With optB88-vdW//r2SCAN+rVV10, we obtain for the reaction [C4H10O3P]* + Ru(chd)(CO)3 → [C4H10O3P]Ru(chd)(CO)2* + CO (Ru(chd)(CO)3 = tricarbonyl(1,3-cyclohexadiene)ruthenium) at a full inhibitor layer of butylphosphonic acid (bound by BuPO3H2 → PC4H10O3* + ½ H2; 5.6 per nm²) on TiN(100) (clean surface) (1.78 nm² surface unit cell) (remark: not checked against measurements; from a constrained structure, not a true saddle) an apparent activation energy relative to the separated reactants of 7.71 eV.